First-principles data

Within rev-vdW-DF2, Al(CH3CH(CH2)CH3)3 adsorbed on Al/Ni-terminated NiAl(110) precovered with 1.2 iPr-amd per nm² (1.64 nm² cell, iPr-amd: N,N'-diisopropylacetamidinate) (remark: this method missed its lab check on clean surfaces; it may split as it lands; an adsorbed state may be short-lived; it binds differently on the clean surface) is found to have an E_ads − E_ads(clean surface), positive if weaker of 0.70 eV. A C atom (in a molecule with no bond to the surface; bonded to 3 H and C; one of 4 alike) of intact adsorbed Ni(acac)2 on α-cristobalite SiO2(101) with 4.9 single silanols per nm² (coverage 0.61 per nm²) was studied in HSE06 ΔSCF on r2SCAN+rVV10 geometries (remark: its lab check passed, but had no case like this), where its EB(C 1s) (adsorbate-free surface E_vac = 0, calibrated to one experimental line) equals 290.83 eV. Within r²SCAN, an O atom (bonded to 1 Ga and 2 Zn; 2.68 Å from the defect) at an O vacancy holding one H (charge -1; as H on metal; the missing O was bonded to 4 Zn; nearest metals Zn at 1.6 Å, Zn at 1.8 Å, Zn at 1.8 Å, Zn at 2.3 Å and Zn at 3.1 Å) in a-In–Ga–Zn–O with cation ratio In:Ga:Zn = 1:3:6 (remark: not checked against measurements; a learned potential made the glass; metals trap two of the electrons, and in HSE06 such forms are almost never as stable as charge +1; without the cell's charged background, about 0.2 eV higher per unit of positive charge; with the core hole its sign may differ) is found to have an initial-state O 1s core-level shift (CLS) from the mean O binding energy in the defect-free film of -0.46 eV and a defect-induced initial-state shift in the O 1s binding energy of the same atom of -0.21 eV. The reaction O-AlMeCl* + O3 → O-AlCl(OOOMe)* (oxidant's insertion; following O-H* + AlMe2Cl → O-AlMeCl* + CH4; the grafted Al is bonded to one O and two OH of the surface) on hydroxyl-terminated α-Al2O3(0001), 15.3 bridging OH per nm² (in-plane supercell area 1.37 nm²) was studied in r2SCAN+rVV10 (remark: not checked against measurements; a barrierless path may exist; a higher saddle may lie on the way; one determinant describes ozone poorly; the saddle covers only a later part of the step), where its ETS relative to separated reactants equals -1.64 eV. Within RPBE//rev-vdW-DF2, splitting of chemisorbed CHNH2 into adsorbed CNH2 and a hydrogen adatom on Si-terminated Mo5Si3(110) (remark: not checked against measurements) is found to have a ΔEr (each adsorbed species calculated separately) of -0.50 eV. The Mg_{C}-S_{C} complex in cubic diamond (carbon) (charge +1, spin 1/2, about C3v symmetry, nucleus: Mg with 9 C at 1.82 to 2.24 Å and 1 S at 2.16 Å, part of the defect, 1.82 Å from the atom with the most spin) was studied in DD-PBE0 on HSE06 geometries (remark: the isotropic part lacks core polarization), where its ²⁵Mg Fermi contact term a_iso equals -77.0 MHz and its b(²⁵Mg) = (A∥ − a)/2 equals -0.24 MHz. Within r2SCAN ΔSCF on r2SCAN+rVV10 geometries, a C atom (bonded to H and 2 C) of intact adsorbed acetylacetone (enol) on monoclinic HfO2 with a fluorinated (001) face carrying bridging fluorine at an areal density of 7.6 nm⁻² (coverage 0.95 × 10¹⁴ cm⁻²) (remark: not checked against measurements; one of several forms of this termination; the surface is metastable, as it has a lower form) is found to have a C 1s binding energy shift relative to C bonded to H and 2 C in gas-phase acetylacetone of 0.63 eV, an initial-state part of the C 1s shift (relative to C bonded to H and 2 C in gaseous Hacac) of 1.62 eV and a final-state (screening) part of the C 1s shift (relative to C bonded to H and 2 C in gaseous Hacac) of -0.99 eV. wurtzite CdS (P63mc) with an I-for-S substitution level of 2.78%, 5.5×10²⁰ per cm³ (periodic doping, neutral charge state, lattice vectors held at pristine r2SCAN+rVV10 values, SOC off) was studied in HSE06 on r2SCAN geometries (remark: this method missed its lab check), where its Burstein–Moss shift ΔEBM (undoped host, rigid bands, same electron concentration) equals 1.106 eV, its rigid-band electron optical effective mass of the undoped host at equal carrier density equals 0.358 m_0 and its ħω_p (unscreened, undoped host in the RBA, equal electron density) equals 1.46 eV. Within r²SCAN, As_{i} in ZnInGaO4 (indium gallium zinc oxide) [R3m] (ordered structure, +3 charge state) is found to have an arsenic–oxygen distance for the 3 closest oxygen neighbors of 1.82 Å and an arsenic–zinc distance for the 3 closest zinc neighbors of 2.54 Å. An O vacancy with one H 2.7 Å away (charge 0; as H on metal; the missing O was bonded to 3 In; the metals nearest to the vacant site are In at 1.7 Å, Zn at 2.4 Å, In at 2.5 Å, Zn at 2.5 Å and Zn at 3.2 Å) in a-In-Zn-O (cation ratio In:Zn = 2:1) was studied in HSE06 on r2SCAN geometries (remark: not checked against measurements; a learned potential made the glass; the structure isn't a minimum in HSE06; it may ionize in a larger cell; this form is never the stable one in HSE06), where its root-mean-square width of the entire electron spin resonance spectrum arising from indium, gallium and hydrogen hyperfine interactions equals 359.1 mT, its square root of the second central moment of the full EPR spectrum due to In, Ga and H hyperfine interactions without the nucleus contributing most equals 15.0 mT and its PR_spin (fraction of cell, ≈170 atoms) equals 0.034. gaseous CrO2I2 (name: diiododioxochromium) was studied in binary-encounter-Bethe (BEB) theory on G0W0 levels//ωB97X-D3(BJ) (remark: not checked against measurements), where its electron-impact ionization rate constant (Maxwellian EEDF, Te = 2 eV) equals 5.7e-16 m³/s, its electron-impact ionization rate constant (Maxwellian EEDF, Te = 3 eV) equals 4.5e-15 m³/s, its electron-impact ionization rate constant (Maxwellian EEDF, Te = 5 eV) equals 2.7e-14 m³/s and its electron-impact ionization rate constant (Maxwellian EEDF, Te = 10 eV) equals 1.3e-13 m³/s. An O atom (of a hydroxyl; neighbours Zn at 1.96 Å (which has 4 O), Ga at 2.12 Å (5 O), In at 2.52 Å (6 O); H at 0.961 Å; 0.96 Å from the defect) at interstitial H (charge -1; as a hydroxyl; nearest metals Ga at 2.4 Å, Zn at 2.4 Å, Ga at 2.5 Å, Ga at 2.5 Å and In at 2.8 Å) in a-In–Ga–Zn–O with cation ratio In:Ga:Zn = 1:4:1 was studied in r2SCAN ΔSCF (remark: a learned potential made the glass; metals trap two of the electrons, and in HSE06 such forms are almost never as stable as charge +1; without the cell's charged background, about 0.2 eV higher per unit of positive charge), where its O 1s chemical shift in binding energy, referenced to the average of all O sites in the defect-free film equals 0.41 eV.